Calculated properties

tetragonal AgGaTe<sub>2</sub> (silver gallium telluride) [I-42d], +1% [110] uniaxial strain by PBEsol (remark: doubtful: the gap is so narrow that the bands may be inverted) -> effective mass of electrons 0.04 m_e
triclinic C<sub>2</sub>H<sub>7</sub>N<sub>3</sub>S<sub>2</sub> [P-1] by rVV10 -> effective mass of electrons 1.78 m_e